Simulation summary

* nitrogen-incorporated SiO2 on Si(110), Si dangling bond (backed by three Si, a centre of the Pb family) near the interface, d_int = 0.8 Å (in Si, from interface #1): TASK (remark: one site in one model; the same calculation in HSE06 failed its lab check) (0/-1) charge transition level above the Si VBM 0.70 eV